CaY₂Ag₂ in P4/mbm, No. 127 by r2SCAN meta-GGA (remark: elastically unstable) -> crystallographic density D_x 5.34 g/cc
MgNiF₅ in C2/c, No. 15 by r2SCAN+U -> crystallographic density D_x 3.67 g/cc
Ba₂Ag₃ZnBi₄ in P-4m2, No. 115 by r2SCAN+rVV10 -> crystallographic density D_x 8.68 g/cc
Ba₄MgTa₁₀O₃₀ in Imm2, No. 44 by r2SCAN meta-GGA -> crystallographic density D_x 7.86 g/cc
Ag2ZnGa6 in C2/m by r2SCAN meta-GGA (remark: elastically unstable) -> crystallographic density D_x 7.28 g/cc
Ag₃MnCl₇ in Cm, No. 8 by r2SCAN+U+rVV10 -> crystallographic density D_x 3.90 g/cc
Cu₃(TeO₃)₂Br₂ in C2/m, No. 12 by r2SCAN+rVV10 -> crystallographic density D_x 5.19 g/cc
Ba₂Mg₄Zn₃In in P-4m2, No. 115 by r2SCAN meta-GGA -> crystallographic density D_x 4.16 g/cc
Ti₃IrC in Imma, No. 74 by r2SCAN meta-GGA -> crystallographic density D_x 8.21 g/cc
ordered AuSn₀.₅Ge₀.₅ in R-3m, No. 166 by r2SCAN meta-GGA -> crystallographic density D_x 11.5 g/cc
Sr₂PdGa₁₀ in I4/mmm, No. 139 by r2SCAN meta-GGA -> crystallographic density D_x 6.26 g/cc
Sr₄FeIrO₈ in Cmmm, No. 65 by r2SCAN+U -> crystallographic density D_x 6.23 g/cc
NbVF6 in Fm-3m by r2SCAN+U (remark: elastically unstable) -> crystallographic density D_x 3.26 g/cc
Sr₂Pd₄ZnSb₃ in P-4m2, No. 115 by r2SCAN meta-GGA -> crystallographic density D_x 7.65 g/cc
Sr₂GaSbS₅ in Cmc2₁, No. 36 by r2SCAN meta-GGA -> crystallographic density D_x 4.02 g/cc
V₃Te₄ in C2/m, No. 12 by r2SCAN meta-GGA -> crystallographic density D_x 6.42 g/cc
beta-BaVSi₂O₇ by r2SCAN+U -> crystallographic density D_x 4.14 g/cc; vs expt.: BaVSi2O7 (suzukiite, Ama2): density = 4.03 g/cm³ (from X-ray cell; natural, contains about 3.2% SrO)
BaPtAuSb₂ in P2₁/m, No. 11 by r2SCAN+rVV10 -> crystallographic density D_x 10.3 g/cc
ZnPdF₄ in I-4, No. 82 by r2SCAN meta-GGA (remark: elastically unstable) -> crystallographic density D_x 5.15 g/cc
CuMgScTe₃ in P2₁/m, No. 11 by r2SCAN+rVV10 (remark: elastically unstable) -> crystallographic density D_x 5.67 g/cc
D03 Fe₃Ga by r2SCAN meta-GGA -> crystallographic density D_x 8.10 g/cc
RbCrUO₆ in P2₁/c, No. 14 by r2SCAN+U -> crystallographic density D_x 5.33 g/cc
SrSnN₂ in I-42d, No. 122 by r2SCAN meta-GGA (remark: elastically unstable) -> crystallographic density D_x 5.72 g/cc
Pd3PtAg4 in Immm by r2SCAN meta-GGA -> crystallographic density D_x 12.2 g/cc